compound	system	method	remark	CBM depth below vacuum [eV]
Sb2SeTe2	2D sheet, +1% biaxial strain in its plane	DFT-PBE	doubtful	4.92